Calculated properties

[ωB97X-D3(BJ)] reaction of BClI2 with HI to form BI3 and HCl in the gas phase: r(B–Cl) of the reacting bond in the first reactant = 1.73 Å, Mayer bond order of the reacting B-Cl bond in the first reactant = 1.36, B Hirshfeld charge (first reactant) = 0.06 e, bond distance d(H–I) (reactant 2, reacting bond) = 1.61 Å, H–I Mayer bond order in the second reactant (reacting bond) = 0.99